DFT results

At the r2SCAN+rVV10 level, the Cs3BiO3 (110) surface (P2_13, cubic) (outermost layer O, subsurface CsO2) shows an outward relaxation of surface O atoms relative to the slab center of -0.35 Å.

At the r2SCAN meta-GGA level, the beta-Zr (100) surface (Im-3m, cubic) (outermost layer Zr, subsurface Zr) shows an outward relaxation of surface Zr atoms relative to the slab center of -0.11 Å.

According to r2SCAN meta-GGA, the ZrTi2C2 (10-11) surface (R-3m, rhombohedral) (outermost layer a half-occupied layer of Zr, subsurface Ti) has an outward relaxation of surface Zr atoms relative to the slab center of -0.13 Å.

According to r2SCAN meta-GGA, the CdAl4As4Se (11-20) surface (R3m, rhombohedral) (outermost layer CdAl4As4Se, subsurface CdAl4As4Se) has an outward relaxation of surface Al atoms relative to the slab center of -0.52 Å, an outward relaxation of surface As atoms relative to the slab center of 0.17 Å, an outward relaxation of surface Cd atoms relative to the slab center of -0.21 Å and an outward relaxation of surface Se atoms relative to the slab center of 0.45 Å.

According to r2SCAN meta-GGA, the Pd2In (001) surface (Pnma, orthorhombic) (outermost layer Pd, subsurface In) has an outward relaxation of surface Pd atoms relative to the slab center of -0.15 Å.

At the r2SCAN meta-GGA level, the Co3CdN (110) surface (Pm-3m, cubic) (outermost layer a half-occupied layer of Co, subsurface CoCdN) shows an outward relaxation of surface Co atoms relative to the slab center of -0.26 Å.

According to r2SCAN meta-GGA, the SmSF (101) surface (P4/nmm, tetragonal) (outermost layer S, subsurface F) has an outward relaxation of surface S atoms relative to the slab center of -0.01 Å.

According to r2SCAN meta-GGA, the (101) surface of Ce2O2Te (I4/mmm) (ending in half a plane of Te over O) has an outward relaxation of surface Te atoms relative to the slab center of -0.26 Å.